Calculated properties

1. Gd-substituted polar orthorhombic Hf0.5Zr0.5O2 with Gd on 6.25% of cation sites and 1.56% of the O sites vacant to compensate it, (111) film, +1% biaxial strain, Hf15Zr15Gd2O63 SQS cell, homogeneous polarization switching via Pbcm with O crossing the cation planes: LDA (remark: not checked against measurements) switching barrier 150.8 meV per formula unit, energy of the reversed state relative to the start, with the dopants left in place 0.1 meV per formula unit, spontaneous polarization (half the charge switched along c) 67.4 μC/cm²